First-principles data

## ordered Mg<sub>0.75</sub>Cd<sub>0.25</sub>S [#215]
HSE06 results
calculated largest E<sub>g</sub> near the Fermi energy: 3.804 eV
calculated highest occupied to lowest unoccupied eigenvalue gap: 3.804 eV

## Ag<sub>2</sub>SiSe<sub>3</sub> [#36], (100)-oriented surface, 18.0 Å film
revTPSS results
remark: doubtful: it includes the strain energy of another functional's geometry
E<sub>surf</sub>: 0.03 J/m^2

## PbSnCd<sub>2</sub>Ag<sub>4</sub>Te<sub>8</sub> [#38]
r2SCAN results
Ag<sub>2</sub>CdSnTe<sub>4</sub>–Ag<sub>2</sub>CdPbTe<sub>4</sub> mixing energy (I-42m endmembers as reference): 1.003 meV per atom

## InSrB<sub>2</sub>O<sub>6</sub> [#148], neutral O<sub>i</sub> center, 40-atom cell
HSE06 results
D(E) averaged from about 0.4 eV below to about 0.4 eV above E<sub>F</sub>: 0.334 states/eV per atom